r2SCAN + SOC run on In2Te2Se (space group Cc) finished: Eg (r2SCAN+SOC) = 1.17 eV
r2SCAN+rVV10 run on Ce4C2Br5 (space group Immm) finished: mean atoms-in-molecules (AIM) charge on Ce = 1.63 e, mean atoms-in-molecules (AIM) charge on C = -1.37 e, mean atoms-in-molecules (AIM) charge on Br = -0.75 e
r²SCAN run on Ba2CuSn2F14 (space group C2/c) finished: energy separation to the next valence band of the same spin = 0.00 eV, E_VBM − E_VBM(opposite spin) = 0.41 eV
r²SCAN run on Pd8Pt2Zn (space group C2/m) finished: modulus of rigidity = 54.2 GPa, E = 149 GPa, Poisson ratio = 0.37, calculated density = 13.3 g/cc, B = 194 GPa, universal anisotropy = 1.3
r²SCAN run on bikitaite (LiAlSi2O6·H2O) (space group P1, triclinic) finished: elastic constant C44 = 37.4 GPa, elastic constant C55 = 46.6 GPa, elastic constant C66 = 25.7 GPa, elastic constant C14 = -4.7 GPa, elastic constant C15 = -0.1 GPa, elastic constant C16 = -1.9 GPa
r²SCAN run on La2Rh3PdSb4 (lanthanum rhodium palladium antimonide) (space group P-4m2, tetragonal) finished: cell volume per atom = 22 Å³ per atom
HSE06 run on (NH4)2ReF6 (space group P-3m1, trigonal) finished: calculated smallest direct gap = 4.18 eV
r2SCAN+rVV10 shifted to the HSE06 gap run on Pr3Au3Sb4 (praseodymium gold antimonide) (space group I-43d, cubic) finished: α at 589 nm (direct transitions only) = 73 per μm, maximum theoretical PV efficiency for a 0.5-micrometer-thick absorber (direct absorption only) = 22.0 %
r²SCAN run on NiSi4P4 (space group P1, triclinic) finished: Vzz at the Ni nucleus = -10.0 ×10²¹ V/m², nickel electric field gradient (EFG) asymmetry parameter = 0.13, Ni quadrupolar coupling constant CQ (absolute value) = 39.3 MHz, highest Ni NQR frequency = 19.7 MHz
r2SCAN+rVV10 run on TlBa6Te2I3 (space group C2/m, monoclinic) finished: tellurium 5s occupation number per atom = 1.9, occupied Te 5s band centre relative to EF = -11.36 eV, tellurium 5p occupation number per atom = 5.4, occupied Te 5p band centre relative to EF = -3.08 eV, iodine 5p occupation number per atom = 5.7, occupied I 5p band centre relative to EF = -5.04 eV
r2SCAN shifted to the HSE06 gap run on RbTlMo2O8 (rubidium thallium molybdenum oxide) (space group P-3m1, trigonal) finished: long-wavelength index of refraction = 1.84, electronic contribution to the dielectric constant = 3.37, refractive index n (λ = 589 nm) = 1.88, Δn (long-wavelength limit) = 0.030, optical birefringence at 589 nm = 0.030, reciprocal dispersive power = 28
r2SCAN+U run on Sr2MnRhO6 (strontium manganese rhodium oxide) (space group I4/m, tetragonal) finished: manganese 3d occupation number per atom = 4.8, occupied Mn 3d band centre relative to EF = -4.62 eV, rhodium 4d occupation number per atom = 6.9, occupied Rh 4d band centre relative to EF = -3.67 eV, oxygen 2p occupation number per atom = 5.0, occupied O 2p band centre relative to EF = -3.26 eV